Computed values

r²SCAN+rVV10 run on NaO3RbTe (P21/c) finished: ΔE_f = -1.65 eV atom⁻¹
r2SCAN meta-GGA run on BiOTe2 (C2) finished: ΔE_f = -0.53 eV atom⁻¹